Computed values

Crystal	Space group	System	Theory	Remark	Result
MgSeO4 (magnesium selenate)	#63	cell parameters taken from MnSeO4	HSE06	-	theoretical band gap E_g 5.06 eV
CrTiCN	#123	-	PBEsol	not the ground state; doubtful: it includes the strain energy of another functional's geometry	formation energy -0.76 eV atom⁻¹
ordered WS1.5Te0.5	#156	[1-100] axis strained uniaxially by -1%	rev-vdW-DF2	-	average transverse strain 0.185 %
MnPtTe2	#51	[100] axis strained uniaxially by -1%	PBE	-	net spin moment 0.76 Bohr magnetons per atom
Cd3Zn5S8	P3m1	-	PET-MAD-S 1.6 (machine-learned potential)	-	softest optical mode frequency at q = 0 (negative if unstable) 22.44 cm-1
NbV3O8	Cmmm	-	PBEsol	-	DOS within ~0.4 eV of E_F 0.444 states/eV per atom; spin polarization ratio near the Fermi energy 81.10 %; maximum local spin moment 1.316 Bohr magnetons
GaAlBi2	P-4m2	-2% uniaxial strain along [001]	LDA	-	softest optical mode frequency at q = 0 (negative if unstable) 34.05 cm-1
SnSi7	P-43m	+1% biaxial strain in the (001) plane	PBE	without LO-TO splitting	highest-frequency Γ mode without LO–TO splitting 464 cm-1